r2SCAN+rVV10 predicts that Ruddlesden–Popper Cs2SnI2Cl2 has an electrons per atom (filled shells, Cs 5p) of 6.0, a band centre from the valence band top (filled shells, Cs 5p) of -8.48 eV, an electrons per atom (filled shells, Sn 5s) of 1.9, a band centre from the valence band top (filled shells, Sn 5s) of -5.67 eV, an electrons per atom (filled shells, Sn 5p) of 1.5 and an electrons per atom (filled shells, I 5p) of 5.6. r2SCAN meta-GGA predicts that tetragonal HfTiNbRh (No. 99) has an electrons per atom (filled shells, Hf 5d) of 3.0, a band centre from the Fermi level (filled shells, Hf 5d) of -2.22 eV, an electrons per atom (filled shells, Ti 3d) of 2.8, a band centre from the Fermi level (filled shells, Ti 3d) of -1.71 eV, an electrons per atom (filled shells, Nb 4d) of 4.4 and a band centre from the Fermi level (filled shells, Nb 4d) of -1.61 eV. r2SCAN meta-GGA predicts that tetragonal NaCa2SbO (No. 123) has an electrons per atom (filled shells, Sb 5s) of 1.7, a band centre from the valence band top (filled shells, Sb 5s) of -8.27 eV, an electrons per atom (filled shells, Sb 5p) of 4.9, a band centre from the valence band top (filled shells, Sb 5p) of -1.31 eV, an electrons per atom (filled shells, O 2p) of 5.4 and a band centre from the valence band top (filled shells, O 2p) of -3.14 eV. r2SCAN meta-GGA predicts that Hf3Zr6O (Cmc21) has an electrons per atom (filled shells, Hf 5d) of 2.9, a band centre from the Fermi level (filled shells, Hf 5d) of -1.61 eV, an electrons per atom (filled shells, Zr 4d) of 3.0, a band centre from the Fermi level (filled shells, Zr 4d) of -1.59 eV, an electrons per atom (filled shells, O 2p) of 4.8 and a band centre from the Fermi level (filled shells, O 2p) of -7.28 eV.